Calculations on Ca₃Ni₇Si₂ (space group No. 166) with r2SCAN meta-GGA yield a density of electronic states g(E) within roughly 0.4 eV on either side of the Fermi level of 0.529 states/eV per atom, a Hill shear modulus of 51.26 GPa, a polycrystalline Young's modulus (Hill) of 132.9 GPa, a single-crystal elastic constant C11 of 166.5 GPa, a single-crystal elastic constant C12 of 66.81 GPa and a single-crystal elastic constant C13 of 77.15 GPa. Calculations on LaPd₅Ag₂ (space group No. 12) with r2SCAN meta-GGA yield a density of electronic states g(E) within roughly 0.4 eV on either side of the Fermi level of 0.268 states/eV per atom. Calculations on a neutral vacancy on the titanium sublattice in TiAl₅ (space group No. 65) (36-atom cell) with GGA-PBEsol yield a density of electronic states g(E) within roughly 0.4 eV on either side of the Fermi level of 0.513 states/eV per atom. Calculations on SrCuSi3 (space group I4mm) with r2SCAN meta-GGA yield a density of electronic states g(E) within roughly 0.4 eV on either side of the Fermi level of 0.208 states/eV per atom. Calculations on a neutral Rh vacancy (site 1 of 3) in Y4Rh3Pd (space group P4/mmm) (32-atom cell) with rev-vdW-DF2 yield a density of electronic states g(E) within roughly 0.4 eV on either side of the Fermi level of 0.522 states/eV per atom. With HSE12s, we obtain for an iridium atom occupying a platinum lattice site (next to 3 Pt and 3 Te) in mitrofanovite Pt₃Te₄ (1 in 12) a density of electronic states g(E) within roughly 0.4 eV on either side of the Fermi level of 0.291 states/eV per atom. Calculations on a neutral O interstitial in Ta4CuGa (space group P4/mcc) (24-atom cell) with GGA-PBEsol yield a density of electronic states g(E) within roughly 0.4 eV on either side of the Fermi level of 0.654 states/eV per atom. With r2SCAN+rVV10, we obtain for a tantalum atom occupying a tin lattice site in Ti₃Sn (space group No. 221) (1 in 8) a density of electronic states g(E) within roughly 0.4 eV on either side of the Fermi level of 1.238 states/eV per atom. With MS0, we obtain for Li substituting for Mg in SrMg4Y3 (space group P4/mmm) (1 in 16) a density of electronic states g(E) within roughly 0.4 eV on either side of the Fermi level of 0.922 states/eV per atom. Calculations on Y₄BiTe₃ (space group No. 139) with TM yield a density of electronic states g(E) within roughly 0.4 eV on either side of the Fermi level of 0.528 states/eV per atom. With r2SCAN+D3(BJ), we obtain for Cd2HgMg2S4Se (space group Imm2) a density of electronic states g(E) within roughly 0.4 eV on either side of the Fermi level of 0.123 states/eV per atom. Calculations on an antimony atom occupying a tin lattice site (next to 2 Bi, 6 Sc and 4 Sn) in Sc₂Sn₃Bi (space group No. 141) (1 in 12) with DFT-LDA yield a density of electronic states g(E) within roughly 0.4 eV on either side of the Fermi level of 0.469 states/eV per atom. With r2SCAN+D3(BJ)-ATM, we obtain for ordered Hf₀.₈₇₅Ti₀.₁₂₅C (space group No. 123) a density of electronic states g(E) within roughly 0.4 eV on either side of the Fermi level of 0.127 states/eV per atom. With r2SCAN meta-GGA, we obtain for Ba₈Pt₂Pd₃ (space group No. 12) a density of electronic states g(E) within roughly 0.4 eV on either side of the Fermi level of 0.519 states/eV per atom. Calculations on a neutral C vacancy (next to 4 Hf and 2 Ta) in Hf2Ta2C3N (space group Pmmm) (32-atom cell) with GGA-PBEsol yield a density of electronic states g(E) within roughly 0.4 eV on either side of the Fermi level of 0.279 states/eV per atom. With r2SCAN meta-GGA, we obtain for Ir4Pt2AlCo5 (space group I4/mmm) a density of electronic states g(E) within roughly 0.4 eV on either side of the Fermi level of 0.842 states/eV per atom, a spin polarisation in the vicinity of the Fermi level of -27.56 % and a largest atomic spin magnetic moment of 2.214 Bohr magnetons. With WC, we obtain for an aluminum atom occupying a magnesium lattice site (next to 6 Ga and 6 Mg) in Mg₂Ga (space group No. 189) (1 in 24) a density of electronic states g(E) within roughly 0.4 eV on either side of the Fermi level of 0.409 states/eV per atom. With WC, we obtain for CmCdO₂ (space group No. 123) (remark: doubtful) a density of electronic states g(E) within roughly 0.4 eV on either side of the Fermi level of 0.767 states/eV per atom and a spin polarisation in the vicinity of the Fermi level of -72.46 %. Calculations on a tin atom occupying a niobium lattice site (4-fold site) in Nb₃Si₂ (space group No. 127) (1 in 18) with r2SCAN meta-GGA yield a density of electronic states g(E) within roughly 0.4 eV on either side of the Fermi level of 0.495 states/eV per atom. Calculations on a neutral Te vacancy (site 3 of 3) in a sheet of Ta2Te3 (30-atom cell) with GGA-PBEsol yield a density of electronic states g(E) within roughly 0.4 eV on either side of the Fermi level of 0.430 states/eV per atom. Calculations on ordered RuGe₀.₅Sn₀.₅ (space group No. 123) with TM yield a density of electronic states g(E) within roughly 0.4 eV on either side of the Fermi level of 0.302 states/eV per atom. With r2SCAN+rVV10, we obtain for MgCo₂BiO₆ (space group No. 146) a density of electronic states g(E) within roughly 0.4 eV on either side of the Fermi level of 0.252 states/eV per atom. Calculations on Hf₃Zr₃FeSn₂ (space group No. 189) with DFT-LDA yield a density of electronic states g(E) within roughly 0.4 eV on either side of the Fermi level of 0.967 states/eV per atom. With r2SCAN meta-GGA, we obtain for a neutral Cu vacancy in Ta3Cu (space group Pm-3n) (32-atom cell) a density of electronic states g(E) within roughly 0.4 eV on either side of the Fermi level of 1.093 states/eV per atom.